PBEsol run on Cu4Ge2Mn3 [P-62m], (10-10) surface, 12.0 Å slab finished: net magnetic moment μ = 1.08 μB per atom
v2-sregTM run on Fe2Co3Ir7 [Cmmm] finished: net magnetic moment μ = 0.83 μB per atom
BEEF-vdW run on MnSbTi [Pnma], (100) surface, 13.4 Å slab (remark: doubtful) finished: net magnetic moment μ = 0.61 μB per atom
HSE06 run on CrFrSe2 [R3m], (11-20) surface, 7.7 Å slab finished: net magnetic moment μ = 0.75 μB per atom
r2SCAN run on ordered Hf0.75Ti0.25Au [Fmm2] (remark: doubtful: two programs disagree under PBEsol) finished: net magnetic moment μ = 0.30 μB per atom
PBEsol run on AgFeO2, (001) film, about 10 Å thick (on the ordered crystal's own axes), with Na for the outermost Ag finished: net magnetic moment μ = 0.50 μB per atom
r2SCAN run on Co3Rh2 [R-3m], (11-20) surface, 10.3 Å slab finished: net magnetic moment μ = 1.49 μB per atom
r2SCAN run on CoGeMnTi [F-43m], (110) surface, 4.1 Å slab (remark: doubtful) finished: net magnetic moment μ = 0.89 μB per atom
PBEsol run on Co7Ni2 [P-31m], (10-11) surface, 9.4 Å film finished: net magnetic moment μ = 1.47 μB per atom
WC run on InPtTi [P-62m] finished: net magnetic moment μ = 0.12 μB per atom
HSE12s run on MnPd8V2, (100)-oriented film, thickness: approx. 13 Å, indexing: ordered cell finished: net magnetic moment μ = 0.88 μB per atom
PBEsol run on AuCoCuNNi [Pmmm] finished: net magnetic moment μ = 0.24 μB per atom